First-principles data

[r2SCAN+rVV10 with HSE06 band edges] R-3 NaBiO3 (0001)/R-3 La4Ti3O12 (0001) heterojunction: valence offset (film less substrate) = -1.68 eV, conduction offset (film less substrate) = -3.54 eV
[r2SCAN+rVV10 with HSE06 band edges] Pnma PbCl2 (001)/P21 Te2O5 (100) heterojunction: valence offset (film less substrate) = 0.105 eV, conduction offset (film less substrate) = 1.03 eV
[r2SCAN+rVV10] I4/mmm Bi2O2Te (103)/Fm-3m PbSe (110) interface: work of separation = 0.616 J/m², shortest distance across = 2.36 Å, interface dipole = -0.163 eV
[r2SCAN+rVV10] Pnma Cr3C2 (100)/R-3m CuAlO2 (01-12) interface (remark: this method failed a lab check: work of separation): work of separation = 2.28 J/m²